Computed values

| compound | case | theory | remark | formation energy at the most stable site (charge +1) [eV] | formation energy at the most stable site (charge -1, counting only the hydride at -1) [eV] |
|---|---|---|---|---|---|
| H interstitial in low-density amorphous InGaZnO4 (5.53 g/cm³) | realization no. 1 of the 168-atom cell, electron chemical potential at the CBM, atomic reference ½H2 | r²SCAN | a learned potential made the glass; not checked against measurements | -0.99 | 0.86 |